Calculated properties

[r2SCAN+rVV10] Rb3CeHo2S6 (C2/m): local magnetic moment on Ce excluding the Ho 4f moments = 0.99 μB